{"compound": "CHC(O)CHCO adsorbate on Ru(10-11)", "method": "rev-vdW-DF2", "remark": "this method missed its lab check", "formation energy relative to CH4(g), H2O(g) and H2(g) [eV]": 3.69}
{"compound": "amorphous In-Ga-Zn oxide (In:Ga:Zn = 5:1:6)", "system": "Zn atom (bonded to 4 O; 2.37 Å from the defect) at an O vacancy holding one H (charge +1; as H on metal; the missing O was bonded to 1 In and 3 Zn; nearest metals Zn at 1.8 Å, In at 2.1 Å, Zn at 2.4 Å, Zn at 2.4 Å and In at 3.6 Å)", "method": "LAK on r2SCAN geometries", "remark": "such values missed their lab check; a learned potential made the glass", "QCC C_Q for Zn-67 [MHz]": 27.2}